## Si-terminated TaSi₂(10-12) with one Ta atom 3.3 Å below the surface replaced by As
RPBE on rescaled rev-vdW-DF2 geometries results
remark: the same calculation in rev-vdW-DF2 missed its lab check on pure metals; metastable, as a structure with a displaced host atom lies lower; reference state: metastable, as a structure with a displaced host atom lies lower
segregation energy E_seg with respect to the same type of site at a depth of 4.2 Å (negative if this site is favoured): -0.28 eV

## reaction TiCl4(g) + Si2Cl6(g) + 5 H2(g) → TiSi2(s) + 10 HCl(g)
ωB97M(2) with measured sublimation enthalpies and rev-vdW-DF2's formation energy of the solid results
remark: the same calculation in ωB97M-V missed its lab check
ΔH_r at 298 K: 6.60 eV

## Ge(100)-(2×1), with one H on each dimer atom, reaction Ge-H* + BCl3 → Ge-BCl2* + HCl, 1.28 nm² cell
r2SCAN+rVV10 results
d_TS(H–Cl) of the bond formed in the reaction: 1.57 Å
d_TS(B–Ge) of the bond formed in the reaction: 2.22 Å
Ge–H separation at the saddle point for the bond that breaks: 1.96 Å
TS imaginary frequency (lower bound): 638 cm^-1

## elementary step CHCCHCCCHCHO* + * → CHCCHCCCHCO* + H* on Ru(10-11)
rev-vdW-DF2 results
breaking C-H bond distance at the TS: 1.44 Å
ν‡ (magnitude of the imaginary frequency, fixed slab): 670 cm^-1
net Bader charge of the adsorbate at the transition state: -1.52 e
change in forward activation energy on including zero-point energy: -0.15 eV